First-principles data

Calculations on the MoP4 (001) surface (C2/c) (8.2 Å thick film) with LDA yield a WF of 5.2 eV.